Calculated properties

- SrGa2As2 in P2/m, neutral As vacancy, site 2n at 0.24 0.5 0.02, As-rich: r²SCAN defect formation energy 3.30 eV